Computed values

According to r2SCAN ΔSCF on r2SCAN+rVV10 geometries, a surface Ta atom (bonded to 5 N, and to O of the adsorbate; 0.5 Å below the adsorbate-free surface's top heavy atom; one of 2 alike) beside intact adsorbed O2 on bare cubic TaN(100), distorted (coverage 0.65 per nm²) (remark: its lab check passed, but had no case like this; the thin slab distorts; the surface is metastable, as it has a lower form; the slab is probably too thin, so it may be 0.4 eV off; at best metastable, as a reacted form is lower) has an EB(Ta 4f7/2) − EB(substrate Ta 4f7/2) of -0.09 eV, a Ta 4f7/2 initial-state shift vs. the substrate line of -0.23 eV and a Ta 4f7/2 final-state shift vs. the substrate line of 0.14 eV.